Calculated properties

r2SCAN+rVV10 gives Bi4Zr in I-42m a zirconium electric field gradient (Vzz) of -4.17 ×10²¹ V/m², a Zr quadrupolar asymmetry parameter ηQ of 0.00, a size of the Zr NMR quadrupolar coupling CQ of 17.8 MHz, a highest zero-field quadrupole resonance frequency of the Zr nuclei of 5.33 MHz, a bismuth electric field gradient (Vzz) of -81.2 ×10²¹ V/m² and a Bi quadrupolar asymmetry parameter ηQ of 0.11. r2SCAN meta-GGA gives AlDyPd in Pnma a K0 of 105 GPa. r2SCAN meta-GGA gives AgCa2Cu3Ge4 in P-4m2 a Drude plasma energy ħΩ_p of 5.73 eV, a square root of the mean-square Fermi velocity of 7.99 ×10⁵ m/s, a ρ0λ product of 12.4 ×10⁻¹⁶ Ω m², a minimum plasma frequency of 5.32 eV, a maximum plasma frequency of 5.92 eV and a ρλ product along the best axis of 11.4 ×10⁻¹⁶ Ω m². r2SCAN meta-GGA predicts that CuMn3Ni12 in P4/mmm has a μ0M of 1.23 T and a P(EF) of -60 %. r2SCAN+U predicts that orthorhombic perovskite CaCoO3 has a logarithmic volume derivative of the magnetic moment of 0.39 and a bulk modulus (K) of 118 GPa. r2SCAN+U shifted to the HSE06 gap predicts that Zn2MnSiO4(OH)2 in P21/c has a long-wavelength limit of the optical refractive index n∞ of 1.71, a high-frequency dielectric constant of 2.94, a refractive index n (λ = 589 nm) of 1.74, a double refraction at long wavelengths of 0.016, a birefringence at 589 nm of 0.018 and an Abbe number Vd of 43. Experimentally, Zn2MnSiO4(OH)2 (P21/c) has a refractive index of 1.741 (hodgkinsonite, monoclinic, at 589 nm) and a size of the birefringence of 0.022 (hodgkinsonite, single crystal, at 589 nm). r2SCAN meta-GGA gives Zr3ZnAl3 in C2/m an elastic tensor component C11 of 207 GPa, an elastic tensor component C12 of 81.5 GPa, an elastic tensor component C13 of 53.9 GPa, an elastic tensor component C22 of 130 GPa, an elastic tensor component C23 of 109 GPa and an elastic tensor component C33 of 194 GPa. r2SCAN meta-GGA predicts that O9Sr3Ta2V in P-3m1 has a mean V spin magnetic moment including the spin polarization it induces of 2.81 Bohr magnetons. r2SCAN meta-GGA gives ordered La2In0.5Ga0.5 in C2/m (remark: metallic, and in good metals electrons carry most of the heat) a ratio of bulk to shear moduli (K/G) of 1.68, a longitudinal wave speed cL of 3.20 km/s, a S-wave velocity VS of 1.84 km/s, an average acoustic velocity of 2.05 km/s, a θD of 194 K and a κph,min of 0.39 W/m-K. r2SCAN meta-GGA gives HfLaN3Ta in P21/m a density of states at the Fermi level with spin-orbit coupling of 0.28 per eV per atom and a cohesion energy calculated with SO coupling of 6.89 eV atom⁻¹. r2SCAN meta-GGA gives CaPd2Zn10 in Fmmm a Drude plasma energy ħΩ_p of 5.83 eV, a square root of the mean-square Fermi velocity of 7.72 ×10⁵ m/s, a ρ0λ product of 12.1 ×10⁻¹⁶ Ω m², a minimum plasma frequency of 5.39 eV, a maximum plasma frequency of 6.14 eV and a ρλ product along the best axis of 11.2 ×10⁻¹⁶ Ω m². r2SCAN meta-GGA predicts that MgTiRhAl in F-43m has a ⟨q_Bader⟩(Mg) of 1.54 e, a ⟨q_Bader⟩(Ti) of 1.17 e, a ⟨q_Bader⟩(Rh) of -3.38 e and a ⟨q_Bader⟩(Al) of 0.67 e. r2SCAN meta-GGA predicts that Au6BaMg12 in R-3m has a Bader volume averaged over Ba sites of 33.3 Å3, a Bader volume averaged over Mg sites of 8.6 Å3 and a Bader volume averaged over Au sites of 48.2 Å3. r2SCAN meta-GGA predicts that K3Na(BO3)2 in P-3m1 has a distance to the convex hull of 69 meV per atom, an E_coh of 4.77 eV atom⁻¹ and a calculated density of 2.27 g/cm3. r2SCAN meta-GGA predicts that Mg3SrZn3 in P63/m has an electronic density of states at the Fermi level N(EF) of 0.52 per eV per atom. r2SCAN+rVV10 gives Ba2MgIr in R3m a number of electrons in occupied 5p states per Ba atom of 6.0, a barium 5p band centre (filled states only, Fermi level at zero) of -14.07 eV, a number of electrons in occupied 5d states per Ir atom of 8.9 and an iridium 5d band centre (filled states only, Fermi level at zero) of -1.84 eV. r2SCAN meta-GGA predicts that F4K2Mg in I4/mmm has a ⟨q_Bader⟩(K) of 0.89 e, a ⟨q_Bader⟩(Mg) of 1.79 e and a ⟨q_Bader⟩(F) of -0.89 e. r2SCAN meta-GGA gives Nb2RuSi2 in P4/mbm a real part of the dielectric function at 633 nm of 15 and an Im(ε) at 633 nm of 26. r2SCAN+rVV10 predicts that C22H16N2O14 in P-1 has a nearest-neighbour bond length d(H–O) of 0.99 angstrom, a nearest-neighbour bond length d(C–H) of 1.08 angstrom, a nearest-neighbour bond length d(C–O) of 1.22 angstrom, a nearest-neighbour bond length d(O–N) of 1.30 angstrom and a shortest C–C bond length of 1.37 angstrom. r2SCAN meta-GGA gives BiGaOSc4 in Cmcm a net spin moment with SOC of 1.65 μB per formula unit. r2SCAN+rVV10 predicts that baylissite (K2Mg(CO3)2·4H2O) has an electron band mass of 0.59 m₀. r2SCAN+rVV10 gives Rb2BaGeBr6 in P21/c a number of electrons in occupied 4p states per Rb atom of 6.0, a VBM-referenced center of mass of the occupied Rb 4p partial DOS of -9.75 eV, a number of electrons in occupied 5p states per Ba atom of 6.0, a VBM-referenced center of mass of the occupied Ba 5p partial DOS of -11.85 eV, a number of electrons in occupied 4s states per Ge atom of 2.0 and a VBM-referenced center of mass of the occupied Ge 4s partial DOS of -5.83 eV. r2SCAN meta-GGA gives SSb2W in C2/m a nearest-neighbour bond length d(W–S) of 2.38 angstrom and a shortest Sb–Sb bond length of 2.85 angstrom. r2SCAN+rVV10 shifted to the HSE06 gap gives Br6Li2NaSb in R3 an absorption threshold for vertical transitions at α = 1 μm⁻¹ of 3.86 eV, a computed offset of the absorption onset above the band gap of 0.12 eV, an absorption threshold for vertical transitions at α = 10 μm⁻¹ of 3.89 eV, an α at 589 nm (direct transitions only) of 0.00 per μm and a photovoltaic efficiency limit of a 0.5 μm film from direct optical transitions of 0.1 %.